Calculated properties

| crystal | space group | system | method | remark | result | lab value |
|---|---|---|---|---|---|---|
| CoNiB | No. 69 | (110) facet, 5.3-Å-thick slab | DFT (PBEsol) | - | work function 4.86 eV | - |
| In2AlP2Sb | No. 156 | - | DFT (PBEsol) | - | lattice constant a 4.198 Å; lattice constant c 10.38 Å | - |
| TaWMo | No. 42 | (100) facet, 4.8-Å-thick slab | DFT (PBEsol) | - | mean distance to the nearest neighbour 2.528 Å; distance between the film's outermost nuclei 3.000 Å; shortest distance between two atoms 2.476 Å | - |
| cubic Laves phase HfW2 | - | point defect Ti_Hf, substitution level 1/8 | DFT (PBEsol) | - | substitution energy 0.65 eV | - |
| TaNiAl2 | No. 119 | (100) facet, 5.7-Å-thick slab | DFT (PBE) | - | density of states within about 0.2 eV of the Fermi level 0.736 states/eV per atom | - |
| SnPt2S2Se4 | No. 5 | 2D sheet, layer count 2 | DFT (PBEsol) | - | ionization potential 5.78 eV | - |
| fluorite-type CoSi2 | Fm-3m | (111) surface, 9.2 Å film | DFT (PBEsol) | - | mean distance to the nearest neighbour 2.286 Å; distance between the film's outermost nuclei 7.516 Å; shortest distance between two atoms 2.267 Å | - |
| alpha-vanadium(V) oxide | No. 59 | 2D sheet, layer count 2 | hybrid DFT (HSE06) | - | ionization potential 9.80 eV | - |
| sodium iodide | No. 225 | - | DFT (PBEsol) | - | lattice constant a 6.393 Å | a = 6.473 Å (rocksalt, 298 K) |
| ordered InAs0.6Sb0.4 | No. 8 | point defect Hg_In (site 2 of 5), with 20% mercury | DFT (LDA) | - | calculated gap between filled and empty levels 0.000 eV | - |
| ZrTi2N3 | P-3m1 | Mn substituting for Ti, 1 in 8 | PET-OMat-S (machine-learned potential) | - | substitution energy 3.26 eV | - |
| Ag2CuAl2 | No. 71 | - | PET-MAD-S 1.6 (machine-learned potential) | - | formation energy 0.01 eV per atom | - |
| copper aluminate | No. 227 | - | PBE+D3(BJ) | - | net magnetic moment 0.14 μB per atom | - |
| InSbTe3 | R3m | neutral Sb interstitial, 35-atom cell, from the pure elements | r2SCAN+D3(BJ) | doubtful: it includes the strain energy of another functional's geometry | formation energy 2.21 eV | - |
| Zr2CN | No. 123 | (110) facet, 11.5-Å-thick slab | DFT (PBE) | - | work function 2.85 eV | - |
| Nb6AlSiC4 | No. 187 | point defect Zn_Al, substitution level 1/4 | DFT (PBE) | - | density of states within about 0.4 eV of the Fermi level 0.374 states/eV per atom | - |